First-principles data

Crystal, Symmetry, System, Theory, Result
HfNi2Sb, "P6_3/mmc, #194", "(11-20) slab, slab: large", "BEEF-vdW, on RPBE's structures", E_ads(C) from BEEF-vdW 1.87 eV
PtHfSi, "Pnma, #62", "(2 1 0) slab, slab: large", "BEEF-vdW, on RPBE's structures", E_ads(C) from BEEF-vdW 1.95 eV; E_ads(O) from BEEF-vdW -1.95 eV; ΔE_C* − ΔE_O* from BEEF-vdW 3.897 eV